DFT-r2SCAN predicts that monoclinic Sr2CoB2O6 [C2/m] has a volume of 11.4 Å³/atom.